Calculated properties

compound & symmetry & functional & calculated band gap [eV] \\
\hline
triclinic RuSiO$_{6}$ & #2 & r2SCAN+U+rVV10 & 1.54 \\
monoclinic Cs$_{2}$K$_{7}$Ti$_{4}$HF$_{26}$ & #8 & hybrid DFT (HSE06) & 4.91 \\
tetragonal Ti$_{2}$B & #140 & DFT (r2SCAN) & 0.00 \\
trigonal Ge$_{2}$RuO$_{6}$ & #162 & hybrid DFT (HSE06) & 1.49 \\